First-principles data

r²SCAN+rVV10 run on Rh(111) with a terrace Br density of 4.0 per nm², etch step *RhBr2 + *Br → RhBr3(g) (the Rh is an adatom, and takes Br from the terrace), 0.99 nm² surface cell (remark: r2SCAN+rVV10's magnetism here may be an artefact; the saddle may be that of another motion) finished: Bader charge of the reacting Rh atom at the transition state = 0.23 e, Bader charge of the reacting Br atom at the transition state = -0.30 e